DFT results

formula  case  theory  remark  result
amorphous In-Ga-Zn oxide (In:Ga:Zn = 1:4:1)  O atom (bonded to 2 Ga and 1 Zn; 2.70 Å from the defect) at interstitial H (charge -1; as a hydroxyl; nearest metals Zn at 2.4 Å, Ga at 2.4 Å, Ga at 2.4 Å, Ga at 2.5 Å and Ga at 2.7 Å)  LAK on r²SCAN geometries  such values missed their lab check; a learned potential made the glass; metals trap two of the electrons, and in HSE06 such forms are almost never as stable as charge +1; includes a lasting rearrangement of the glass  quadrupole coupling C_Q of ¹⁷O 5.02 MHz
a-InGaO (In:Ga = 1:2)  O atom (bonded to 3 In and 1 Ga at 1.84 to 2.53 Å), defect-free, quenched sample 4  HSE06 on r²SCAN geometries  such values missed their lab check; a learned potential made the glass  quadrupole coupling C_Q of ¹⁷O -1.73 MHz
amorphous InGaZnO_x (In/Ga/Zn molar ratio 3/1/1)  O atom (bonded to 2 In and 1 Ga; 2.45 Å from the defect) at an O vacancy with one H 2.2 Å away (charge -1; as H on metal; the missing O was bonded to 2 In and 1 Zn; the metals nearest to the vacant site are In at 1.6 Å, Zn at 1.7 Å, In at 2.4 Å, Ga at 3.3 Å and In at 3.5 Å)  LAK on r²SCAN geometries  such values missed their lab check; a learned potential made the glass; it may ionize in a larger cell; metals trap two of the electrons, and in HSE06 such forms are almost never as stable as charge +1  quadrupole coupling C_Q of ¹⁷O 5.00 MHz
amorphous In-Zn oxide (In:Zn = 2:1)  O atom (neighbours In at 2.06 Å (which has 6 O), In at 2.09 Å (6 O), In at 2.12 Å (6 O); 3.69 Å from the defect) at an O vacancy holding one H (charge -1; as H on metal; the missing O was bonded to 2 In and 2 Zn; nearest metals Zn at 2.1 Å, Zn at 2.2 Å, In at 2.5 Å, In at 2.5 Å and In at 3.2 Å)  HSE06 on r²SCAN geometries  such values missed their lab check; a learned potential made the glass; the structure isn't a minimum in HSE06; it may ionize in a larger cell; metals trap two of the electrons, and in HSE06 such forms are almost never as stable as charge +1; includes a lasting rearrangement of the glass  quadrupole coupling C_Q of ¹⁷O 3.69 MHz; field-gradient asymmetry η 0.83
a-GaZnO (Ga:Zn = 5:1)  O atom (bonded to 3 Ga; 2.51 Å from the defect) at an O vacancy with one H 2.8 Å away (charge -1; as H on metal; the missing O was bonded to 3 Ga; the metals nearest to the vacant site are Ga at 1.5 Å, Ga at 1.6 Å, Ga at 2.3 Å, Ga at 2.9 Å and Ga at 3.1 Å)  HSE06 on r²SCAN geometries  such values missed their lab check; a learned potential made the glass; metals trap two of the electrons; the sign means little, as η is near 1  quadrupole coupling C_Q of ¹⁷O 5.33 MHz
a-InZnO (In:Zn = 1:5)  O atom (bonded to 1 In and 3 Zn; 2.76 Å from the defect) at two interstitial H from a split H2 (charge 0; as one H on metal and a hydroxyl; the metals nearest to either H are Zn at 1.6 Å, Zn at 2.4 Å, Zn at 2.5 Å, In at 2.6 Å and In at 2.7 Å)  HSE06 on r²SCAN geometries  such values missed their lab check; a learned potential made the glass; includes a lasting rearrangement of the glass  quadrupole coupling C_Q of ¹⁷O 2.63 MHz
a-InGaO (In:Ga = 1:5)  O atom (bonded to 1 In and 2 Ga; 3.75 Å from the defect) at an O vacancy with one H 3.0 Å away (charge -1; as H on metal; the missing O was bonded to 3 Ga; the metals nearest to the vacant site are Ga at 1.4 Å, Ga at 1.7 Å, Ga at 2.2 Å, Ga at 3.5 Å and Ga at 3.5 Å)  DFT-r2SCAN  such values missed their lab check; a learned potential made the glass; metals trap two of the electrons, and in HSE06 such forms are almost never as stable as charge +1; includes a lasting rearrangement of the glass  quadrupole coupling C_Q of ¹⁷O 5.29 MHz; field-gradient asymmetry η 0.20
a-GaZnO (Ga:Zn = 1:5)  O atom (bonded to 1 Ga and 2 Zn; 3.24 Å from the defect) at an O vacancy (charge +2; the missing O was bonded to 1 Ga and 2 Zn; nearest metals Zn at 2.0 Å, Zn at 2.7 Å, Ga at 2.7 Å, Zn at 2.8 Å and Zn at 3.0 Å)  LAK on r²SCAN geometries  such values missed their lab check; a learned potential made the glass; includes a lasting rearrangement of the glass; the sign means little, as η is near 1  quadrupole coupling C_Q of ¹⁷O -3.59 MHz
amorphous In-Ga-Zn oxide (In:Ga:Zn = 10:1:1)  O atom (bonded to 4 In; 2.75 Å from the defect) at an O vacancy (charge 0; the missing O was bonded to 4 In; nearest metals In at 1.8 Å, In at 2.0 Å, In at 2.4 Å, In at 2.7 Å and In at 3.9 Å)  LAK on r²SCAN geometries  such values missed their lab check; a learned potential made the glass  quadrupole coupling C_Q of ¹⁷O 3.52 MHz
a-InZnO (In:Zn = 1:3)  O atom (neighbours Zn at 1.93 Å (which has 4 O), Zn at 1.97 Å (4 O), Zn at 1.98 Å (4 O), Zn at 2.40 Å (4 O); 2.7 Å from the defect) at an O vacancy holding one H (charge +1; as H on metal; the missing O was bonded to 4 Zn; nearest metals Zn at 1.9 Å, Zn at 2.0 Å, Zn at 2.0 Å, Zn at 3.0 Å and Zn at 3.5 Å)  DFT-r2SCAN  such values missed their lab check; a learned potential made the glass  quadrupole coupling C_Q of ¹⁷O 2.44 MHz; field-gradient asymmetry η 0.71
amorphous InGaZnO_x (In/Ga/Zn molar ratio 3/2/1)  O atom (bonded to 3 In and 1 Ga; 2.90 Å from the defect) at interstitial H (charge +1; as a hydroxyl; nearest metals Ga at 2.5 Å, In at 2.6 Å, Ga at 2.6 Å, In at 2.7 Å and In at 2.8 Å)  DFT-r2SCAN  such values missed their lab check; a learned potential made the glass  quadrupole coupling C_Q of ¹⁷O -1.22 MHz; field-gradient asymmetry η 0.30
amorphous InGaZnO_x (In/Ga/Zn molar ratio 2/1/3)  O atom (bonded to 1 In, 1 Ga and 2 Zn; to 1 In, 1 Ga and 3 Zn without the defect; 3.08 Å from the defect) at interstitial H (charge -1; as a hydroxyl; nearest metals Zn at 2.5 Å, In at 2.7 Å, Zn at 2.7 Å, Zn at 2.8 Å and In at 3.1 Å)  DFT-r2SCAN  such values missed their lab check; a learned potential made the glass; metals trap two of the electrons, and in HSE06 such forms are almost never as stable as charge +1; includes a lasting rearrangement of the glass  quadrupole coupling C_Q of ¹⁷O 2.37 MHz; field-gradient asymmetry η 0.45